We ran r2SCAN+rVV10 on ScGeSi (Cmcm) and found that its net magnetic moment μ is 0.00 μB per atom. When TiIr (P4/mmm) is calculated with r2SCAN, the net magnetic moment μ is 0.00 μB per atom. We ran r2SCAN on Gd3In (Pm-3m) and found that its net magnetic moment μ is 5.83 μB per atom. When Zr2O (P-3m1) is calculated with r2SCAN, the net magnetic moment μ is 0.00 μB per atom. We ran r2SCAN on Mg15MoSi16O48 (Cm) (remark: the magnetic order is undecided) and found that its net magnetic moment μ is 0.03 μB per atom. We ran HSE06 on Mg3InN (Pm-3m) and found that its net magnetic moment μ is 0.00 μB per atom. When BaGaN (Cmcm) is calculated with r2SCAN, the net magnetic moment μ is 0.00 μB per atom. When InTe (P63/mmc) is calculated with r2SCAN, the net magnetic moment μ is 0.00 μB per atom. We ran r2SCAN on Ti2AsS (P-6m2) and found that its net magnetic moment μ is 0.33 μB per atom. When NO3Br (bromine nitrate) (P2_12_12_1) is calculated with r2SCAN+rVV10, the net magnetic moment μ is 0.00 μB per atom. When CsPtGe (Cmce) is calculated with r2SCAN, the net magnetic moment μ is 0.00 μB per atom. When Sn15IrTe16 (Im-3m) is calculated with r2SCAN+rVV10, the net magnetic moment μ is 0.00 μB per atom.